Computed values

rutile TiO2, (001) film at +1% biaxial strain, space group I212121; r²SCAN+rVV10 (remark: not checked against measurements; its symmetry isn't settled); fractional contribution of oxygen to the valence band edge: 0.96; normalised weight w_Ti at the conduction band edge: 0.96
(110)-oriented SrTiO3/LaScO3 perovskite superlattice, alternating blocks of 1 and 1 cation layers, unstressed cell, SG P21; r²SCAN+rVV10 (remark: not checked against measurements); fractional contribution of oxygen to the valence band edge: 0.95; normalised weight w_Ti at the conduction band edge: 0.78; normalised weight w_Sc at the conduction band edge: 0.10; normalised weight w_O at the conduction band edge: 0.06
anatase TiO2 with 1 Si for Ti in 8 formula units, (101) film at +2% biaxial strain, space group Cm; r²SCAN+rVV10 (remark: not checked against measurements); fractional contribution of oxygen to the valence band edge: 0.95; fractional contribution of titanium to the valence band edge: 0.05; normalised weight w_Ti at the conduction band edge: 0.98
rutile TiO2 with 1 Zn for Ti and 1 O vacancy in 16 formula units, lowest arrangement found, stress-free, space group Cm; r²SCAN+rVV10 (remark: not checked against measurements); fractional contribution of oxygen to the valence band edge: 0.98; normalised weight w_Ti at the conduction band edge: 0.95; normalised weight w_O at the conduction band edge: 0.05
Ti-site co-substituted SrTiO3 perovskite (1 Sc + 1 Ta, 4-f.u. cell), stress-free P1 structure, lowest-energy arrangement identified; r²SCAN+rVV10 (remark: not checked against measurements; its symmetry isn't settled); fractional contribution of oxygen to the valence band edge: 0.97; normalised weight w_Ti at the conduction band edge: 0.92; normalised weight w_O at the conduction band edge: 0.06
Ruddlesden-Popper form of Sr5Ti4O13, (001) film at -3% biaxial strain, space group Ccce; r²SCAN+rVV10 (remark: not checked against measurements); fractional contribution of oxygen to the valence band edge: 0.95; normalised weight w_Ti at the conduction band edge: 0.95
perovskite PbTiO3, stress-free, space group P4mm; r²SCAN+rVV10 (remark: not checked against measurements; functionals give different forms of the perovskite cell); fractional contribution of oxygen to the valence band edge: 0.66; fractional contribution of lead to the valence band edge: 0.33; normalised weight w_Ti at the conduction band edge: 0.98
Ba-substituted rutile TiO2 (12-f.u. supercell, 1 Ba_Ti, 1 oxygen vacancy), stress-free P1 structure, lowest-energy arrangement identified; r²SCAN+rVV10 (remark: not checked against measurements; the rutile cell is probably only metastable; the rutile cell is partly reconstructed; the rutile cell can't hold a distortion that may lower it); fractional contribution of oxygen to the valence band edge: 0.96; normalised weight w_Ti at the conduction band edge: 0.94; normalised weight w_O at the conduction band edge: 0.06